First-principles data

TaGa3 [I4/mmm]
functional: PBEsol + Boltzmann transport with electron-phonon scattering
remark: the same calculation in r2SCAN missed its lab check on Hall coefficients for a constant mean free path
ordinary RH (B ∥ a, B → 0, 295 K): -15.5 ×10⁻¹⁰ m³/C
295 K low-field ordinary Hall coefficient (B along c, electrons negative, holes positive): 46.9 ×10⁻¹⁰ m³/C
directionally averaged low-field Hall coefficient R0 at T = 295 K: 5.28 ×10⁻¹⁰ m³/C
Hall mobility μH limited by electron-phonon scattering (T = 295 K, from orientationally averaged quantities): 19 cm2/V·s

LaIrAs [No. 109], structure optimized with r2SCAN
functional: PBEsol + Boltzmann transport with a constant mean free path
remark: the same calculation in r2SCAN missed its lab check; a component's sign depends on the scattering that is assumed
ordinary RH (B ∥ a, B → 0, 295 K): 3.31 ×10⁻¹⁰ m³/C
295 K low-field ordinary Hall coefficient (B along c, electrons negative, holes positive): 0.600 ×10⁻¹⁰ m³/C
directionally averaged low-field Hall coefficient R0 at T = 295 K: 2.40 ×10⁻¹⁰ m³/C